| Formula | Symmetry | Case | Theory | Remark | Electron affinity [eV] |
|---|---|---|---|---|---|
| (100)-oriented AlNaI4 surface | No. 82 | 17.8 Å thick film | MS1 | - | 2.21 |
| Sr2FeNbO6 | P21/c | (010) surface, 8.3 Å film | r2SCAN+rVV10 | not the ground state | 4.49 |
| Tl2HSBr | - | (100) film, roughly 12 angstroms thick, using the ordered phase's crystallographic axes, outermost thallium atoms replaced by cesium | mTASK | - | 0.54 |
| ZnAlNO | Pca21 | (100) surface, 13.7 Å film | DFT (LDA) | - | 4.07 |
| V2MgO2F8 | - | sheet | hybrid DFT (HSE06) | - | 5.75 |
| (110)-oriented PdRb2Cl3I surface | No. 38 | 6.2 Å thick film | DFT (r2SCAN) | - | 3.87 |
| (111)-oriented vacancy-ordered double perovskite PdRb2I6 surface | - | 6.4 Å thick film | rev-vdW-DF2 | - | 5.12 |
| BiSbTe2Se | - | point defect Se_Te (q = 0) (site 1 of 4) in a sheet, supercell size: 20 atoms | PBE0@PBE | doubtful | 4.33 |
| ZnTiN2 | Pna21 | (010) surface, 6.5 Å film | hybrid DFT (HSE06) | - | 2.17 |
| (11-20)-oriented CsGeBiBr6 surface | No. 149 | 7.3 Å thick film | HSE12s | - | 3.62 |
| BaTa2O6 | P-31m | (11-20) surface, 10.7 Å film | DFT (r2SCAN) | - | 2.89 |
| HfTe5 | Cm | sheet, 2 layers | r2SCAN+rVV10 | - | 4.37 |
| SnGeS2Se2 | Cm | sheet, 1 layer | TM | doubtful | 5.29 |
| (010)-oriented Mo2BaF8 surface | No. 71 | 4.2 Å thick film | DFT (PBEsol) | not the ground state | 3.71 |
| chalcopyrite CuBSe2 | I-42d | (110) surface, 7.4 Å film | r2SCAN+D3(BJ)-ATM | - | 3.92 |
| (100)-oriented SiGe surface | No. 5 | hydrogen-terminated film, 7.9 Å thick | DFT (r2SCAN) | - | 3.21 |